First-principles data

HSE06 at r2SCAN's lattice predicts that a complex of As-site N and a Ga-on-As antisite defect (N$_{\mathrm{As}}$–Ga$_{\mathrm{As}}$) in GaAs (gallium(III) arsenide) (charge state 0, Cs symmetry) (remark: the ground state's spin is unsure; another spin is lower in r2SCAN) has a N–Ga separation averaged over 4 neighbours of the defect's nitrogen atom (64-site supercell, single-k-point sampling) of 2.070 Å.